Computed values

H interstitial near the interface of fully strained In₀.₅Ga₀.₅P on GaAs(001), depth 4.2 Å in GaAs from interface 1, 1 As + 1 Ga neighbours for q = +1, 1 Ga for q = -1 / HISS (remark: one site in one model; a metastable level in HSE06; its depth differs with its charge; the same calculation in HSE06 missed its lab check) / E(0/-1) − EV, with EV of GaAs 0.65 eV
adsorbate-free W(110) surface, ordered monolayer of the thiol C6HF5S (R-SH → RS* + ½ H2, R = pentafluorophenyl), grafting density 4.04 molecules/nm², 2 per simulation cell / r2SCAN+rVV10 on rev-vdW-DF2 geometries (remark: not checked against measurements) / ΔE_rxn per molecule (vs uncoated surface + gas, negative if favourable) -2.88 eV / work function Φ of the uncoated substrate 5.02 eV
adsorbate-free Co(0001) surface, ordered monolayer of the carboxylic acid C7HF5O2 (R-COOH → RCOO* + ½ H2, R = pentafluorophenyl), grafting density 3.17 molecules/nm², 2 per simulation cell / r2SCAN+rVV10 on rev-vdW-DF2 geometries (remark: not checked against measurements) / ΔE_rxn per molecule (vs uncoated surface + gas, negative if favourable) -1.58 eV / work function Φ of the uncoated substrate 5.13 eV
cubic AuAl₂ (Fm3̄m), Co diffusing by the vacancy mechanism, on the Al sublattice, in a pair with one Al vacancy / r2SCAN meta-GGA (remark: not checked against measurements) / Eb(solute–vacancy), with Eb > 0 for attraction 0.31 eV
hydroxylated α-cristobalite SiO₂(101) (single silanols, 4.9 OH/nm²), band of the Si-O stretch of O bonded to Mo and Si (mixed with the Mo-O stretch of O bonded to Mo and Si; one mode per cell) at the reacting site before the step O-MoCl3(OH)* + H2O → O-MoCl2(OH)2* + HCl (earlier: MoCl5 binds at O-H and loses Cl as HCl, then H2O replaces the grafted group's Cl with OH, releasing HCl), slab model with a cell area of 1.6 nm² / rev-vdW-DF2 / mean length of the bonds involved in the stretch 1.678 angstrom
bare NiAl(110) surface, ordered monolayer of the phosphonic acid C7H9O3P (R-PO(OH)2 → RPO3H* + ½ H2, R = benzyl), grafting density 4.33 molecules/nm², 2 per simulation cell / optB88-vdW on rev-vdW-DF2 geometries (remark: not checked against measurements; noisy by about 0.05 eV) / work function Φ of the uncoated substrate 4.87 eV
diamond cubic Si (Fd-3m), interstitial F next to interstitial O, net spin 0 μB at charge +1 and 1 μB at charge 0 / HISS + one-dimensional multiphonon theory with HSE06 coupling (remark: one charge is never the lowest (negative U); from an extrapolated curve; such values missed their lab check badly, and real capture can be far faster) / electron trapping cross-section at room temperature, direct multiphonon mechanism, trap charge +1 before capture 3.3e-14 cm²
cleavage of the Si–O bond by aqueous F⁻ in the SiF₃-OSiH₃ cluster model of SiO₂, 4 extra explicit H2O, [etchant] = 1 M, associative pathway / LC-ωPBE-D3(BJ)/SMD//B3LYP-D4 (remark: this method missed its lab check; in ωB97M-V/SMD it lies below a neighboring minimum, so is no barrier from that side) / TS3 Gibbs energy vs. free reactants (2 H transfers, 25 °C) 0.0 kJ mol⁻¹ / Gibbs free energy of the fourth transition state (H transfer) relative to the separated reactants at 25 °C -3.9 kJ mol⁻¹
oxygen vacancy (V_O) close to the interface between amorphous HfO₂ and amorphous Al₂O₃, a-Al₂O₃ side of interface 1, d = 0.1 Å / HISS (remark: one site in one model; one charge is only metastable; the glass itself may hold the carrier; the defect moves or rebonds away from this site; a nearby site is lower; a lower state of another sort isn't counted; a lower structure may be missing; the same calculation in HSE06 missed its lab check) / ε(+2/+1) − E_VBM, a-HfO₂ 6.54 eV
4-atom Sn cluster on the bare, p(2×2)-reconstructed Ge(100) surface with buckled dimers, most stable cluster geometry obtained, surface reaction not included / rev-vdW-DF2 (remark: the same calculation in r2SCAN+rVV10 missed its lab check; the flat form isn't level) / cluster binding energy per atom vs. separated adatoms on the surface (positive = bound) 0.33 eV / energy to remove one atom from the cluster as an isolated adatom 0.37 eV / fragmentation energy into adsorbed clusters of 2 and 2 atoms 0.25 eV
hydroxylated α-Al2O3(1-102), with 4.1 terminal OH and 4.1 bridging OH per nm², band of the symmetric Si-C stretch of CH3 bonded to Si (one mode per cell) at the reacting site after the step O-H* + SiMe3(NMe2) → O-SiMe3* + HNMe2, 1.2 nm² cell / DFT (PBEsol) (remark: such values missed their lab check in r2SCAN+rVV10; the product may have lower forms) / ω_harm 619 cm^-1
CoAl (Pm-3m), antisite disorder, long-range order parameter 0.00, where 1 is ordered and 0 random, begun with parallel moments / LDA on PBEsol geometries (remark: the lattice partly rebuilt itself on relaxing; a cell changed shape, which a film might not allow) / mean absolute local magnetic moment 0.19 μB / largest absolute magnetic moment on any atom 1.24 μB
hydroxylated monoclinic ZrO₂(1̄11) surface (4.5 bridging OH/nm²), surface Zr atom (bonded to 6 O, and to S of the adsorbate; 1.6 Å below the adsorbate-free surface's top heavy atom) beside intact adsorbed HexSH, adsorbed at a surface density of 0.75 × 10¹⁴ per cm² / r2SCAN on r2SCAN+rVV10 geometries (remark: at best metastable, as a reacted form is lower) / ground-state q_Bader(Zr) 2.62 e / Zr Bader charge (core-hole state, incl. hole charge) 2.66 e
amorphous In-Zn oxide (In:Zn = 2:1), Zn atom (with a share of the trapped electrons; neighbours O at 1.97, 2.07 and 2.14 Å; nearest metal In at 2.60 Å; 1.72 Å from the defect) at an O vacancy (charge 0; the missing O was bonded to 1 In and 2 Zn; nearest metals Zn at 1.7 Å, In at 1.8 Å, Zn at 2.4 Å, In at 3.5 Å and In at 3.5 Å) / r2SCAN ΔSCF (remark: not checked against measurements; a learned potential made the glass; includes a lasting rearrangement of the glass) / EB(Zn 2p) − ⟨EB(Zn 2p, defect-free film)⟩ 0.30 eV
4H-SiC, H–Ge defect pair (Hᵢ–Ge_Si), at the k site of Si, total magnetic moment 1 μ_B for q = 0 and 0 μ_B for q = -1 / HISS (remark: one charge is never the lowest (negative U); the pair isn't bound at some charges; from an extrapolated curve; such barriers missed their lab check, and real ones can be far lower) / classical h⁺ capture barrier (CCD curve crossing, q_initial = -1) 0.28 eV
bare Ru(0001) slab, surface Ru atom (bonded to 9 Ru, and to N and Zr of the adsorbate; 0.2 Å above the adsorbate-free surface's top heavy atom; one of 2 alike) beside intact adsorbed Zr(NEtMe)4, adsorbed at a surface density of 0.63 × 10¹⁴ per cm² / r2SCAN on r2SCAN+rVV10 geometries / ground-state q_Bader(Ru) -0.06 e / Ru Bader charge (core-hole state, incl. hole charge) -0.31 e
reaction of H₃PO₄ with Si(OH)F₂–OSiH₃ (model compound for SiO₂) that cleaves the Si–O linkage in aqueous solution, 4 extra explicit H2O, [etchant] = 1 M, associative pathway / LC-ωPBE-D3(BJ)/SMD//B3LYP-D4 (remark: this method missed its lab check; in ωB97M-V/SMD it lies below a neighboring minimum, so is no barrier from that side) / Gibbs free energy change from the isolated reactants to the second transition state (hydrogen transfer) at 25 °C 32.7 kJ mol⁻¹
isolated Ti adatom at a close-packed step edge of Nb(110) / DFT (PBEsol) (remark: the same calculation in r2SCAN+rVV10 missed its lab check on metal adatoms; functionals disagree on its spin) / adsorption energy at the step foot, relative to the free atom (negative = bound) -5.916 eV
a-In–Ga–Zn–O with cation ratio In:Ga:Zn = 1:4:1, O atom (neighbours Ga at 1.81 Å (which has 4 O), Ga at 1.92 Å (5 O), Ga at 1.97 Å (5 O)), quenched, defect-free, sample ID 8, 1 eV broadening applied, energy calibrant: measured ZnO peak / r2SCAN with half a core hole (remark: such values missed their lab check; a learned potential made the glass) / O K-edge absorption onset at a cross section of 0.25 Mb 532.46 eV / center of gravity of the O K-edge absorption from 528 to 548 eV 539.09 eV / position of the 1st of 3 absorption peaks at the O K edge 535.0 eV / O K-edge absorption peak energy (2nd of 3 peaks) 539.2 eV / O K-edge absorption peak energy (3rd of 3 peaks) 542.7 eV
solid C9H18N3O6Sb (SMILES CN(C)C(=O)[O][Sb]([O]C(=O)N(C)C)[O]C(=O)N(C)C), molecular crystal, SG P21/c, 4 f.u./primitive cell / PBE0-D4//rev-vdW-DF2 (remark: the same calculation in rev-vdW-DF2 missed its lab check on differences between like compounds; melting and decomposition are ignored) / log₁₀(P_sat/Pa) at 25 °C -4.1 / log₁₀(P_sat/Pa) at 125 °C 1.6 / log₁₀(P_sat/Pa) at 175 °C 3.5 / log₁₀(P_sat/Pa) at 225 °C 4.9 / temperature for a sublimation pressure of 1 Torr 411 K
Si₃N₄/GaN system (polar GaN orientations), Si atom (bonded to 4 N at 1.77 to 1.91 Å; 3.5 Å from the defect's centre; 1.4 Å into the amorphous Si3N4 from the interface at the N face (000-1) of GaN) at interstitial H (charge +1; 0.2 Å into the amorphous Si3N4 from the interface at the N face (000-1) of GaN) in a stack / HSE06 hybrid DFT (remark: one small model of the interface) / ground-state Si partial charge from intrinsic atomic orbitals 1.44 e
vacancy-compensated Nd-doped Pca2₁ ZrO₂, Nd on 6.25% of cation sites and vacancies on 1.56% of O sites, (001)-oriented film at -2% epitaxial strain, biaxial, one Zr₃₀Nd₂O₆₃ special quasirandom structure, uniform switching through the t-phase / r2SCAN+rVV10 / anion switching displacement relative to the cations (mean) 0.530 angstrom / effective anion charge averaged over the switching path -2.05 e
amorphous indium-zinc oxide (1:5 In:Zn), Zn atom (neighbours O at 1.90, 1.94 and 2.01 Å; H at 1.80 Å; nearest metal Zn at 2.83 Å; 1.8 Å from the defect) at an O vacancy holding one H (charge +1; as H on metal; the missing O was bonded to 1 In and 3 Zn; nearest metals In at 2.0 Å, Zn at 2.1 Å, Zn at 2.3 Å, Zn at 3.1 Å and Zn at 3.2 Å) / r2SCAN meta-GGA (remark: not checked against measurements; a learned potential made the glass; without the cell's charged background, about 0.2 eV higher per unit of positive charge; with the core hole its sign may differ) / initial-state zinc 1s core-electron binding energy minus its mean value in the film without defects 0.78 eV / initial-state ΔBE(Zn 1s) vs. the same atom without the defect 0.66 eV
bixbyite In2O3 (Ia-3), Er on In's site, C2-symmetric In site, charge +2 / HSE06 hybrid DFT / Er–O interatomic distance (2 closest O neighbours) 2.17 angstrom / k_stretch(Er–O) for the 2 nearest O atoms 7.5 eV/Å² / 3rd to 4th shortest Er–O interatomic distance 2.19 angstrom / Er–O stretching force constant for the 3rd to 4th nearest O atoms 7.4 eV/Å² / distance from Er to each of its 5th through 6th closest O neighbors 2.20 angstrom / bond-stretching force constant k between Er and its 5th through 6th closest O atoms 5.7 eV/Å²